First-principles data

crystal	system	functional	remark	log10 of the uptake rate on TiC(100) over that on SiO2 (250 °C)
uncovered TiC(100) compared with amorphous SiO2 having an OH density of 4.1 nm⁻²	initial uptake of MoCl5 after the inhibitor (dimethylamino)trimethylsilane (100 Pa; a full layer wherever it stays), 10 Pa precursor partial pressure	transition-state theory on r2SCAN+rVV10 (no better than guessing on published processes)	this method missed its lab check on sticking probabilities; first steps on ideal surfaces, not a film's selectivity; one patch of a glass that a learned potential made; the slab has a lower form; this approach missed its lab check on selectivity	16.2